Crystal & System & Method & Remark & Normal kinetic energy of the departing fragment at 32.04 fs [eV] & Normal kinetic energy of the departing fragment at 77.04 fs [eV] & Normal kinetic energy of the departing fragment at 155.04 fs [eV] & Normal kinetic energy of the departing fragment at 248.04 fs [eV] & Normal kinetic energy of the departing fragment at 353.03 fs [eV] & Normal kinetic energy of the departing fragment at 485.03 fs [eV] \\
\hline
reconstructed clean m-HfO$_2$(001) surface, subsequently with O exchanged for 2 Cl (5.7 per nm²) & recoil ejection of HfCl2 from the surface, 3.963 eV kick of the HfCl$_2$ group as a whole away from the surface along its normal, attached through 1 Hf-O and 2 Hf-Cl bonds, Hf 1.98 Å below the topmost atom, 1.06 nm² cell at 0 K, one trajectory, fragment = kicked atoms with any co-departing ligands, minus dropped ones & r2SCAN molecular dynamics & may be off, as the trajectory didn't conserve energy well & 2.64 & 0.79 & 0.40 & 0.34 & 0.24 & 0.19 \\